Computed values

crystal & symmetry & case & method & remark & result \\
\hline
amorphous In-Ga-Zn-O (In:Ga:Zn = 3:2:1) & - & O atom (bonded to 2 In, 1 Ga and 1 Zn; 2.95 Å from the defect) at an O vacancy holding one H (charge -1; as H on metal; the missing O was bonded to 2 In and 1 Ga; nearest metals Ga at 1.9 Å, In at 2.3 Å, In at 2.3 Å, In at 3.3 Å and In at 3.5 Å) & r²SCAN & not checked against measurements; a learned potential made the glass; it may ionize in a larger cell; metals trap two of the electrons, and in HSE06 such forms are almost never as stable as charge +1; without the cell's charged background, about 0.2 eV higher per unit of positive charge; with the core hole its sign may differ & initial-state O 1s binding-energy shift (relative to its element's mean in the defect-free film) 0.20 eV; initial-state O 1s binding-energy shift (relative to the same atom without the defect) 0.08 eV \\
amorphous In-Ga-Zn-O (In:Ga:Zn = 1:3:6) & - & O atom (bonded to 4 Zn; 3.80 Å from the defect) at an O vacancy (charge +2; the missing O was bonded to 1 Ga and 3 Zn; nearest metals Zn at 2.0 Å, Zn at 2.1 Å, Zn at 2.1 Å, Ga at 2.5 Å and Zn at 3.2 Å) & r²SCAN & such values missed their lab check; a learned potential made the glass; the sign means little, as η is near 1 & quadrupole coupling C_Q of ¹⁷O -2.06 MHz; field-gradient asymmetry η 0.94 \\
(0001)-oriented α-Al₂O₃ with a hydroxylated surface, 15.3 bridge-bonded OH per nm² & - & reaction O-H* + O-TaCl4* → (O)2TaCl3* + HCl (later ligand exchange; following O-H* + TaCl5 → O-TaCl4* + HCl; the grafted Ta is bonded to one O and two OH of the surface), A = 1.37 nm² per surface cell & ωB97M-V//r²SCAN+rVV10 & not checked against measurements & reaction energy (to the separated products) 0.79 eV; reaction energy (to the separated products, at the best site found) 0.59 eV; reaction energy (to the adsorbed products, before desorption) 0.45 eV; desorption energy of the gaseous product 0.34 eV \\
monolayer CuAlP₂Se₆ with a CuInP₂S₆-type structure & - & in a form with the mobile ion in the middle plane, moved towards the phosphorus, on the polar form's lattice & r²SCAN+rVV10 & not checked against measurements & energy relative to the polar form 55.9 meV per 10-atom cell \\
wurtzite AlN & P63mc & Al on N's site, net spin 0 μB at charge +4 and 1 μB at charge +3 & r²SCAN & the same atoms are lower as another defect; one charge is never the lowest (negative U); an unsure charge correction; one vibration describes it poorly; such values missed their lab check & Huang Rhys factor (charge +4, from the geometry of charge +3) 41; effective phonon energy (charge +4, along the +4/+3 configuration coordinate) 31 meV; Huang Rhys factor (charge +3, from the geometry of charge +4) 42; effective phonon energy (charge +3, along the +4/+3 configuration coordinate) 23 meV; emission width at 0 K (electron capture at charge +4) 0.42 eV \\
amorphous ternary oxide containing indium and zinc in a mole ratio of 1 to 3 & - & O atom (neighbours Zn at 1.90 Å (which has 3 O), Zn at 2.01 Å (4 O), Zn at 2.02 Å (4 O), Zn at 2.04 Å (4 O); 2.41 Å from the defect) at an O vacancy (charge +2; the missing O was bonded to 4 Zn; nearest metals Zn at 1.9 Å, Zn at 2.1 Å, Zn at 2.4 Å, Zn at 2.9 Å and Zn at 2.9 Å) & r²SCAN with half a core hole & such values missed their lab check; a learned potential made the glass & shift of the onset of the O K-edge absorption (relative to the same atom without the defect) 0.07 eV; shift of the centroid of the O K-edge absorption (relative to the same atom without the defect) -0.07 eV \\
a-Si₃N₄ slab carrying 4.3 F and 4.3 NH per nm² of surface & - & etch step (*N)2(*NH)SiF + H2O(g) → (*N)2SiF(OH)···*NH2 (H2O adding across the Si-N back bond (to *NH)), Si with F at 1.59 Å and N at 1.69, 1.80 and 1.84 Å in the initial state, 1.16 nm² per cell & r²SCAN+rVV10 & one patch of a glass that a learned potential made; one site of one small amorphous model; the surface is metastable, as it has a lower form & Hirshfeld charge of the reacting N atom (at the transition state) -0.27 e; Hirshfeld charge of the reacting O atom (at the transition state) -0.23 e; Hirshfeld charge of the reacting H atom (at the transition state) 0.12 e \\
gas-phase formation of SiHI₂SiCl₃ and H₂ from SiH₂I₂ and SiHCl₃ by silylation & - & - & transition-state theory with Eckart tunneling on r²SCAN-D4//ωB97X-D3(BJ) & not checked against measurements & log10 of the rate constant in cm³ molecule⁻¹ s⁻¹ (100 °C, high-pressure limit) -48.8; log10 of the rate constant in cm³ molecule⁻¹ s⁻¹ (200 °C, high-pressure limit) -41.7; log10 of the rate constant in cm³ molecule⁻¹ s⁻¹ (300 °C, high-pressure limit) -37.0; log10 of the rate constant in cm³ molecule⁻¹ s⁻¹ (400 °C, high-pressure limit) -33.6 \\
interstitial H near the interface of SiO₂ on Si₀.₇₅Ge₀.₂₅(110) strained to Si & - & 0.4 Å from interface 1 in a-SiO₂, bonded to 1 Si for q = +1 and to 1 Si for q = -1 & HSE & one site in one model; one charge is only metastable; this method missed its lab check & transition level above valence band of Si0.75Ge0.25 (+1/0) 1.05 eV; transition level below conduction band of Si0.75Ge0.25 (+1/0) -0.15 eV; transition level above valence band of amorphous SiO2 (+1/0) 4.86 eV; transition level below conduction band of amorphous SiO2 (+1/0) 2.61 eV \\
P_In point defect close to the Al₂O₃/InP(001) interface, In-terminated on the InP side & - & interface 1, upper (001) surface of InP, cation-terminated, adjoining Al₂O₃: site 0.4 Å within InP, bonded to 3 O + 2 P & HISS & one site in one model; shallow levels aren't counted; includes a wider rearrangement of the stack; a charge may be bound only by the small cell & stable charge with the Fermi level at the VBM of InP 2 e; stable charge with the Fermi level at the CBM of InP 0.00 e \\
ZnInGaO₄ & R3m & Se_O defect, 1×10²⁰ cm⁻³ neutral defects on Ga1Zn3-coordinated oxygen sites of the ordered structure & r²SCAN + T-matrix and Boltzmann transport & this method missed its lab check; the real, disordered material conducts heat much less well & lattice thermal conductivity at 300 K (along c) 14.7 W/(m K) \\
TaC & Fm-3m & Cd on C's site, rich limits set by the pure elements or spontaneous vacancies, ignoring other compounds & optB86b-vdW on r²SCAN geometries & not checked against measurements & solution energy (Ta-rich, Cd from bulk Cd) 6.67 eV; solution energy (C-rich, Cd from bulk Cd) 7.27 eV \\